DFT results

When Sr2LaZn2 (P4/mbm) is calculated with r2SCAN meta-GGA, the volume is 32.5 Å³/atom.